BEEF-vdW run on In2Cu2Sb in #12 finished: DOS within ~0.2 eV of E_F = 0.345 states/eV per atom